DFT results

Calculations on tetragonal Pt5Hg3 (P4/mmm) with r2SCAN meta-GGA (remark: the magnetic order is undecided) yield a largest atomic moment of 0.08 μB, a magnetisation of 0.02 T, a size of the spin polarisation at Fermi level of 12 % and a lead of parallel spins over the best other order of 1 meV per magnetic atom.
Calculations on triclinic Mg8V15AsO31N (P1) with r2SCAN+U (remark: the magnetic order is undecided) yield a largest atomic moment of 1.93 μB, a magnetisation of 0.00 T and a lead of parallel spins over the best other order of -26 meV per magnetic atom.
With r2SCAN+U+rVV10, we obtain for monoclinic Ni3Mo4O15 (Cc) a largest atomic moment of 1.68 μB, a magnetisation of 0.00 T and a lead of parallel spins over the best other order of -8.6 meV per magnetic atom.
With r2SCAN+U, we obtain for cubic CaCu3O4 (Pm-3n) a largest atomic moment of 0.59 μB, a magnetisation of 0.00 T and a lead of parallel spins over the best other order of -74 meV per magnetic atom.
Calculations on monoclinic FeScSi2O7 (C2) with r2SCAN+U yield a largest atomic moment of 4.06 μB, a magnetisation of 0.00 T and a lead of parallel spins over the best other order of -7 meV per magnetic atom.
Calculations on triclinic Mg8Hg3MoTe12 (P1) with r2SCAN+rVV10 yield a largest atomic moment of 2.75 μB, a magnetisation of 0.00 T and a lead of parallel spins over the best other order of -1 meV per magnetic atom.
Calculations on monoclinic Zr7Ni8RuAs8 (Pm) with r2SCAN meta-GGA (remark: the magnetic order is undecided) yield a largest atomic moment of 0.54 μB, a magnetisation of 0.03 T, a size of the spin polarisation at Fermi level of 1 % and a lead of parallel spins over the best other order of 0.7 meV per magnetic atom.
With r2SCAN meta-GGA, we obtain for hexagonal LaCo4B (P6/mmm) a largest atomic moment of 1.93 μB, a magnetisation of 0.64 T and a size of the spin polarisation at Fermi level of 42 %. Experiment gives LaCo4B (P6/mmm) a saturation moment per atom of 0.533 μB (CeCo4B type).
Calculations on MgFe7Sc15InS32 (R3m) with r2SCAN meta-GGA yield a largest atomic moment of 3.35 μB, a magnetisation of 0.04 T and a lead of parallel spins over the best other order of -14.7 meV per magnetic atom.
Calculations on monoclinic Cd31CmAsTe24S7 (Cm) with r2SCAN+rVV10 (remark: the magnetic order is undecided) yield a largest atomic moment of 6.71 μB, a magnetisation of 0.04 T and a lead of parallel spins over the best other order of 0.0 meV per magnetic atom.
Calculations on hexagonal KRh3O6 (P6_3/m) with r2SCAN meta-GGA (remark: the magnetic order is undecided) yield a largest atomic moment of 0.14 μB, a magnetisation of 0.06 T, a size of the spin polarisation at Fermi level of 53 % and a lead of parallel spins over the best other order of 3 meV per magnetic atom.
With r2SCAN meta-GGA, we obtain for orthorhombic VPd2 (Immm) a largest atomic moment of 1.57 μB, a magnetisation of 0.00 T, a size of the spin polarisation at Fermi level of 0.00 % and a lead of parallel spins over the best other order of -121 meV per magnetic atom.